hydrogenated amorphous silicon carbide (SiC:H) with 42% H (modelled as Si40C44H60), one CH4 molecule, at one cell's bottleneck, in a ring of 10 Si and 10 C atoms, centred 1.29 Å from the nearest atom of the undisturbed glass, closest contact H to H 1.69 Å | transition-state theory on r2SCAN+rVV10 (remark: not checked against measurements; the glass is a bond-switching model; uncertain by an order of magnitude or more; a real film may be far more permeable) | log10 of that cell's dilute-gas permeability in mol/(m s Pa) at 25 °C -63.0 | log10 of that cell's dilute-gas permeability in mol/(m s Pa) at 200 °C -45.5 | log10 of that cell's dilute-gas permeability in mol/(m s Pa) at 400 °C -36.6
porous carbon-doped oxide (SiCOH) with a methyl-to-silicon ratio of 2:3 (Si₂₇C₁₈O₄₅H₅₄ supercell), one Cl2 molecule | transition-state theory on PBE0-D3(BJ) on r2SCAN+rVV10 geometries (remark: not checked against measurements; the glass is a bond-switching model; for the intact gas, which may also react with the glass; uncertain by an order of magnitude or more; a real film may be far more permeable; in some cells what the saddle joins is unconfirmed, or one of the path's saddles is unconfirmed, so the barrier may be too low, or the top is approximate, as no saddle converged, or a lower path may be missing, or the barrier is only a lower bound for its path) | base-10 logarithm of the dilute-gas permeability P in mol/(m s Pa) at 200 °C, median across 5 cells -12.2 | base-10 logarithm of the dilute-gas permeability P in mol/(m s Pa) at 400 °C, median across 5 cells -12.7
amorphous hydrogenated silicon carbonitride (a-SiCN:H) containing 21 at.% hydrogen (Si₄₆N₃₂C₂₆H₂₈ model), one Ne atom | transition-state theory on rev-vdW-DF2 on r2SCAN+rVV10 geometries (remark: not checked against measurements; the glass is a bond-switching model; uncertain by an order of magnitude or more; a real film may be far more permeable; in some cells the top is approximate, as no saddle converged) | base-10 logarithm of the dilute-gas permeability P in mol/(m s Pa) at 25 °C, median across 5 cells -34.8 | base-10 logarithm of the dilute-gas permeability P in mol/(m s Pa) at 200 °C, median across 5 cells -27.1 | base-10 logarithm of the dilute-gas permeability P in mol/(m s Pa) at 400 °C, median across 5 cells -23.2
amorphous Si₄O₅N₂ network, one Ne atom, at one supercell's bottleneck, ringed by 7 Si, 3 N and 4 O atoms and centred 2.17 Å from the nearest atom of the empty host, with a closest Ne–O contact of 2.34 Å | transition-state theory on r2SCAN+rVV10 (remark: not checked against measurements; a learned potential made the glass; the top is approximate, as no saddle converged; uncertain by an order of magnitude or more; a real film may be far more permeable) | log10 of that cell's dilute-gas permeability in mol/(m s Pa) at 25 °C -26.9 | log10 of that cell's dilute-gas permeability in mol/(m s Pa) at 200 °C -22.1 | log10 of that cell's dilute-gas permeability in mol/(m s Pa) at 400 °C -19.7 | log10 of that cell's dilute-gas permeability in mol/(m s Pa) at 900 °C -17.2
B/P co-doped amorphous silica (3 B and 2 P per 14 Si, Si₂₈B₆P₄O₇₅ supercell), one HF molecule, one cell's bottleneck, ring composition 9 Si, 2 B, 2 P, 13 O, center 2.33 Å from the nearest unperturbed host atom, shortest guest–host distance 1.65 Å (H–O) | transition-state theory on r2SCAN+rVV10 (remark: not checked against measurements; the glass is a bond-switching model; may hold only below about 10^1 Pa; for the intact gas, which may also react with the glass; uncertain by an order of magnitude or more; a real film may be far more permeable) | log10 of that cell's dilute-gas permeability in mol/(m s Pa) at 25 °C -12.3
normal-density SiO₂ continuous random network generated by bond switching, one Ar atom, at one supercell's bottleneck, ringed by 7 Si and 7 O atoms and centred 2.33 Å from the nearest atom of the empty host, with a closest Ar–O contact of 2.58 Å | transition-state theory on r2SCAN+rVV10 (remark: this method missed its lab check on average over such films; the glass is a bond-switching model; uncertain by an order of magnitude or more; this model of silica is too open, and so too permeable) | log10 of that cell's dilute-gas permeability in mol/(m s Pa) at 25 °C -29.1 | log10 of that cell's dilute-gas permeability in mol/(m s Pa) at 200 °C -23.6 | log10 of that cell's dilute-gas permeability in mol/(m s Pa) at 400 °C -20.8 | log10 of that cell's dilute-gas permeability in mol/(m s Pa) at 900 °C -17.9
glassy phosphosilicate network of composition Si₃₂P₄O₇₄ with 0.125 P atoms per Si, one N2 molecule, at one supercell's bottleneck, ringed by 11 Si, 1 P and 12 O atoms and centred 2.09 Å from the nearest atom of the empty host, with a closest N–O contact of 2.52 Å | transition-state theory on r2SCAN+rVV10 (remark: not checked against measurements; the glass is a bond-switching model; uncertain by an order of magnitude or more; a real film may be far more permeable) | log10 of that cell's dilute-gas permeability in mol/(m s Pa) at 25 °C -29.4 | log10 of that cell's dilute-gas permeability in mol/(m s Pa) at 200 °C -24.1 | log10 of that cell's dilute-gas permeability in mol/(m s Pa) at 400 °C -21.3 | log10 of that cell's dilute-gas permeability in mol/(m s Pa) at 900 °C -18.4
Si₃₀C₁₀O₅₅H₃₀ model of organosilicate glass (SiCOH) with a methyl-to-silicon ratio of 1:3, one triplet O2 molecule, diffusion bottleneck in a single cell, Si8O8 ring, centred 1.38 Å from the closest atom of the pristine glass, closest contact O···H at 2.36 Å | transition-state theory on r2SCAN+rVV10 (remark: not checked against measurements; the glass is a bond-switching model; the search can miss sites where the gas takes an electron or reacts; uncertain by an order of magnitude or more; a real film may be far more permeable) | log10 of that cell's dilute-gas permeability in mol/(m s Pa) at 25 °C -22.3 | log10 of that cell's dilute-gas permeability in mol/(m s Pa) at 200 °C -19.4 | log10 of that cell's dilute-gas permeability in mol/(m s Pa) at 400 °C -17.9
amorphous hydrogenated silicon carbonitride (a-SiCN:H) containing 39 at.% hydrogen (Si₃₆N₂₂C₂₈H₅₄ model), one CO2 molecule | transition-state theory on rev-vdW-DF2 on r2SCAN+rVV10 geometries (remark: not checked against measurements; the glass is a bond-switching model; may hold only below about 10^4 Pa; for the intact gas, which may also react with the glass; uncertain by an order of magnitude or more; a real film may be far more permeable; in some cells the top is approximate, as no saddle converged) | base-10 logarithm of the dilute-gas permeability P in mol/(m s Pa) at 25 °C, median across 5 cells -21.5
bridged organosilica glass (SiCOH) with 25% CH₂ and 75% O bridges (simulated as Si₃₂C₁₆O₄₈H₃₂), one Kr atom | transition-state theory on r2SCAN+rVV10 (remark: not checked against measurements; the glass is a bond-switching model; may hold only below about 10^5 Pa; uncertain by an order of magnitude or more; a real film may be far more permeable) | base-10 logarithm of the dilute-gas permeability P in mol/(m s Pa) at 25 °C, median across 5 cells -29.7
amorphous SiOC (9 at.% C, no H, modeled as Si₄₂C₁₀O₆₄), one NO molecule, bottleneck in one amorphous cell, ringed by 6 Si, 1 C and 5 O atoms, centred 1.6 Å from the closest atom of the unperturbed matrix, shortest contact d(O–O) = 2.27 Å | transition-state theory on r2SCAN+rVV10 (remark: not checked against measurements; the glass is a bond-switching model; the search can miss sites where the gas takes an electron or reacts; uncertain by an order of magnitude or more; a real film may be far more permeable) | log10 of that cell's dilute-gas permeability in mol/(m s Pa) at 25 °C -51.9 | log10 of that cell's dilute-gas permeability in mol/(m s Pa) at 200 °C -38.7 | log10 of that cell's dilute-gas permeability in mol/(m s Pa) at 400 °C -31.9 | log10 of that cell's dilute-gas permeability in mol/(m s Pa) at 900 °C -25.0
amorphous TiO₂ network, one Ar atom, at the limiting aperture of a single model cell, centered 1.16 Å from the closest atom of the undeformed glass, with a nearest contact of 2.50 Å from diffusant Ar to network Ti | transition-state theory on r2SCAN+rVV10 (remark: not checked against measurements; a learned potential made the glass; bonds of the glass change; the gas only turns or shifts at the saddle; the barrier is only a lower bound for its path; a lower path may be missing; uncertain by an order of magnitude or more; a real film may be far more permeable) | log10 of that cell's dilute-gas permeability in mol/(m s Pa) at 25 °C -87.6 | log10 of that cell's dilute-gas permeability in mol/(m s Pa) at 200 °C -60.4 | log10 of that cell's dilute-gas permeability in mol/(m s Pa) at 400 °C -46.6